DFT results

Within r2SCAN (VASP, relaxed), As for Si in plane 4 (site 1, with 4 Si as neighbours) at a contact of amorphous Ti0.50Si0.50 on Si, sample 11 is found to have an E_seg relative to the bulk of -0.0394 eV, an n-SBH change of -0.394 eV and a volume change on adding the dopant of 2.38 Å³.
the S impurity occupying the Si site with 1 Ge and 3 Si neighbours on the film side of the interface between Si0.5Ge0.5 and amorphous Ti0.50(Si,Ge)0.50 (site 2, sample 7) was studied in PET-MAD (a learned potential, unrelaxed), where its E_seg relative to the bulk equals -1.46 eV.
Within PET-MAD (a learned potential, unrelaxed), the B-doped a-Ti0.50Si0.50/Si contact (sample 10, dopant on Si site 2 in the film, coordination 3 Ti + 4 Si) is found to have an E_seg relative to the bulk of -0.0316 eV.
Within r2SCAN (VASP, relaxed), the amorphous Ti0.33(Si,Ge)0.67 contact to Si0.5Ge0.5 with Ge replaced by P at film site 4 (neighbouring atoms 2 Ti, 3 Ge and 1 Si, sample 4) is found to have an E_seg relative to the bulk of -0.697 eV, an n-SBH change of -0.057 eV and a volume change on adding the dopant of -3.15 Å³.
Within r2SCAN (VASP, relaxed), phosphorus replacing silicon at site 2 (surrounded by 1 Ti and 4 Si) in atomic plane 2 of sample 7 of an amorphous Ti0.50Si0.50 contact on silicon is found to have an E_seg relative to the bulk of -0.651 eV, an n-SBH change of -0.151 eV and a volume change on adding the dopant of 3.47 Å³.